Computed values

Task: estimate the r2SCAN meta-GGA result for Ge3Pb (space group P-4m2).
Answer: cell volume per atom 27.1 Å3/atom

Q: What does G0W0@r2SCAN give for BaCl4Zn (space group Pnna)?
A: The electron energy at the onset of rapid impact ionization from G0W0 is 11.44 eV, the theoretical G0W0 quasiparticle gap used in the ionisation rate calculation is 7.72 eV, the G0W0 onset energy for rapid impact ionization by hot holes is 13.4 eV and the hot-electron lifetime 15 eV above the conduction band edge (G0W0) is 1.62 fs.

Q: What does r2SCANh give for Nb2O10Sr5 (space group Cmc21)?
A: The theoretical minimum direct band gap is 4.17 eV, the theoretical band gap in the presence of spin-orbit coupling is 4.14 eV, the crystallographic density D_x is 4.99 g/cm^3 and the energy relative to competing phases is 54 meV atom⁻¹.

Q: What does r2SCAN meta-GGA give for the (041) surface of YAgIn2 (space group Cmcm)?
A: The surface energy γ is 0.88 J m-2.

Task: estimate the derived from AMSET without the carriers' screening of phonons (r2SCAN's bands fitted to HSE06's, with spin-orbit coupling), and from the phonons' Boltzmann equation (r2SCAN+rVV10) result for ordered Mg0.25Zn0.75Se (space group I-42m).
Answer: figure of merit zT at 900 K and optimal electron doping, with κ_l scaled from its 300 K value 0.111

Task: estimate the r2SCAN meta-GGA result for GeMg2Ni2 (space group C2/c).
Answer: formation energy -0.30 eV atom⁻¹

Q: What does r2SCAN meta-GGA give for Ge2Li6Zn (space group C2/m)?
A: The cell volume per atom is 16.6 Å3/atom.

Q: What does HSE06 hybrid DFT give for InNOZn (space group Pca21)?
A: The theoretical energy gap is 1.34 eV.